Calculated properties

Crystal	System	Method	Remark	Eth (thermochemical, 0 K) [eV]
electron-induced cleavage of a free Sb(SH)3 molecule into neutral Sb(SH)2, the SH⁺ fragment ion and 2 outgoing electrons	-	CCSD(T)//ωB97X-D3(BJ)	not checked against measurements	12.86
the gas-phase dissociative electron attachment e⁻ + NHtBu → tBu + NH⁻	parent molecule: tert-butylaminyl radical	B2GP-PLYP-D3(BJ)//ωB97X-D3(BJ)	not checked against measurements	2.95
dissociative ionization of gas-phase NbF2Cl by electron impact to give NbFCl⁺ + F + 2e⁻	-	r2SCAN-D4//ωB97X-D3(BJ)	not checked against measurements	14.09
the gas-phase dissociative ionization e⁻ + GeMe3(NEt2) → GeMe3 + NEt2⁺ (rearranged) + 2 e⁻	-	ωB97M-V//ωB97X-D3(BJ)	not checked against measurements	8.27
gas-phase dissociative ionization e⁻ + Si(CH2SiMe3)Cl3 → Si(CH2SiMe3)Cl2 + Cl⁺ + 2 e⁻	-	PBE0-D3(BJ)//ωB97X-D3(BJ)	not checked against measurements	17.63
the gas-phase dissociative electron attachment e⁻ + LaOF → LaF⁻ + O	-	CCSD(T)//ωB97X-D3(BJ)	not checked against measurements	6.54
gas-phase dissociative ionization e⁻ + In(OiPr)3 → In(OiPr)2⁺ + OiPr + 2 e⁻	-	ωB97M-V//ωB97X-D3(BJ)	not checked against measurements	10.00
gas-phase dissociative ionization e⁻ + CuMe → Cu⁺ + CH3 + 2 e⁻	-	ωB97M-V//ωB97X-D3(BJ)	not checked against measurements	10.14
gas-phase dissociative ionization e⁻ + TiCpBr2 → TiBr2 + Cp⁺ + 2 e⁻	-	ωB97M-V//ωB97X-D3(BJ)	not checked against measurements	12.22
the gas-phase ion-pair formation e⁻ + RuOBr4 → RuOBr3⁺ + Br⁻ + e⁻	-	B2GP-PLYP-D3(BJ)//ωB97X-D3(BJ)	not checked against measurements	7.33
the gas-phase dissociative electron attachment e⁻ + TiCl4(NCMe) → TiCl3(NCMe)⁻ + Cl	NCMe: acetonitrile	r2SCAN-D4//ωB97X-D3(BJ)	not checked against measurements	1.91
gas-phase DI process e⁻ + RhO(OH) → 2e⁻ + RhO⁺ + OH	-	PBE0-D3(BJ)//ωB97X-D3(BJ)	not checked against measurements	11.77
the gas-phase dissociative ionization e⁻ + InMe(nPr) → InMe + nPr⁺ (rearranged) + 2 e⁻	-	r2SCAN-D4//ωB97X-D3(BJ)	not checked against measurements	8.13
gas-phase dissociative ionization e⁻ + Se(OMe) → Se⁺ + OCH3 + 2 e⁻	-	ωB97M-V//ωB97X-D3(BJ)	not checked against measurements	12.05
dissociative ionization of gaseous InFBr2 into InBr2 + F⁺ + 2 e⁻ by electron impact	-	CCSD(T)//ωB97X-D3(BJ)	not checked against measurements	21.84
gas-phase dissociative ionization e⁻ + SiCpMe2 → SiMe2⁺ + Cp + 2 e⁻	-	PBE0-D3(BJ)//ωB97X-D3(BJ)	not checked against measurements	9.72
gas-phase dissociative ionization e⁻ + SnCl(NMe2)2 → Sn(NMe2)2 + Cl⁺ + 2 e⁻	-	ωB97M-V//ωB97X-D3(BJ)	not checked against measurements	15.25
formation of the TaClBr3⁺/Br⁻ ion pair in electron collisions with free TaClBr4 molecules	-	r2SCAN-D4//ωB97X-D3(BJ)	not checked against measurements	6.53
the gas-phase dissociative electron attachment e⁻ + GaH3(OMe2) → GaH2(OMe2)⁻ (as loosely held pieces) + H	-	CCSD(T)//ωB97X-D3(BJ)	not checked against measurements	2.69
gas-phase dissociative ionization e⁻ + SnCl2(NMe3) → SnCl2⁺ + NMe3 + 2 e⁻	-	ωB97M-V//ωB97X-D3(BJ)	not checked against measurements	11.10
gas-phase dissociative ionization e⁻ + SH(NEt2) → S(NEt2) + H⁺ + 2 e⁻	-	ωB97M-V//ωB97X-D3(BJ)	not checked against measurements	16.35
formation of the CF2Cl⁺/Cl⁻ ion pair in electron collisions with free CF2Cl2 molecules	-	PBE0-D3(BJ)//ωB97X-D3(BJ)	not checked against measurements	8.39
MoBr4 + O⁻ channel of DEA to gaseous MoOBr4	-	CCSD(T)//ωB97X-D3(BJ)	not checked against measurements; some of this molecule's thresholds have a large triples correction	3.33
the gas-phase dissociative ionization e⁻ + NH2OH → NH2⁺ + OH + 2 e⁻	parent molecule: hydroxylamine	ωB97M-V//ωB97X-D3(BJ)	-	13.79